Compound	System	Theory	Remark	C_Q(¹⁷O) [MHz]
amorphous-phase InGaZnO4	O atom (bonded to 1 In and 2 Ga at 1.81 to 2.15 Å), quenched structure 4, no defects	r²SCAN with semicore states	such values missed their lab check; a learned potential made the glass	5.31